First-principles data

[PBEsol] Ba₄Bi₇Sb (P2/m, monoclinic): volume per atom = 34.7 A^3/atom
[HISS] MgPt₂Si₂ (C2/m, monoclinic): DOS near E_F (about ±0.2 eV) = 0.221 states/eV per atom
[LDA] Pb₂HgSnTe₄ (P2/m, monoclinic): DOS near E_F (about ±0.4 eV) = 0.346 states/eV per atom
[HSE06] Fe4Rh4Ni5 (P-1), neutral Rh vacancy, 26-atom cell, from the pure elements (remark: doubtful: it includes the strain energy of another functional's geometry): formation energy E_f = 1.80 eV
[r2SCAN] Li3NbO4 (I4/mmm), (100) surface, 4.1 Å film: ionization potential (IP) = 6.15 eV
[HISS] ScBiSb₂Se₆ (Cm, monoclinic), free-standing 2D crystal, 2 layers (remark: doubtful): ionization potential (IP) = 5.30 eV
[r2SCAN+D4] RbCl (R3m), Se substituting for Cl (site 2 of 2), 1 in 14: substitutional energy = 3.44 eV
[HSE06] TaNbRu₆ (I4/mmm, tetragonal), neutral Nb vacancy, 32-atom cell, from the pure elements (remark: doubtful: it includes the strain energy of another functional's geometry): formation energy E_f = 5.05 eV